{"compound": "HfZrTi2O8", "space_group": "#21", "method": "DFT-PBEsol", "volume [Å³/atom]": 12.7}
{"compound": "WTiO4", "space_group": "Pmma", "method": "SevenNet-l3i5 (machine-learned potential)", "remark": "doubtful: it relaxed to a cell whose proportions differ from the given one's by over 8%", "volume [Å³/atom]": 12.9}
{"compound": "zircon-type ScAsO4", "space_group": "I41/amd", "method": "DFT (LDA)", "volume [Å³/atom]": 11.2}
{"compound": "Sr2ZrTiO6", "space_group": "#225", "method": "DFT (LDA)", "volume [Å³/atom]": 12.5}